Crystal	Case	Method	Remark	Result
a-HfO2 slab with 6.7 surface OH per nm²	reaction [C6H5N]H* + Y(MeCp)3 → [C6H5N]Y(MeCp)2* + MeCpH (Y(MeCp)3 = tris(methylcyclopentadienyl)yttrium) at a full inhibitor layer of aniline (bound by aniline + OH* → C6H6N* + H2O; 4.2 per nm²), 1.19 nm² of surface per supercell	HSE06-D3(BJ)//r²SCAN+rVV10	not checked against measurements; from a constrained structure, not a true saddle; one patch of a glass that a learned potential made	ΔE‡ relative to the separated reactants 3.11 eV; activation barrier from the adsorbed state 4.02 eV
pristine Cu(111)	reaction [C6H6N]* + RuCpEt(CO)2 → Et* + [C6H6N]Ru(C5H5)(CO)2 (RuCpEt(CO)2 = dicarbonyl(cyclopentadienyl)(ethyl)ruthenium) at a full inhibitor layer of aniline (bound by aniline → C6H6N* + ½ H2; 5.4 per nm²), in-plane cell area 1.48 nm², pressure of the gas 10 Pa	transition-state theory on optB88-vdW//r²SCAN+rVV10	not checked against measurements; a surface atom is drawn up, over an unknown barrier; an inhibitor lifts off the surface, over an unknown barrier; from a constrained structure, not a true saddle; with estimated vibrations	log10 of the rate constant from the adsorbed state in s⁻¹ at 250 °C -17.0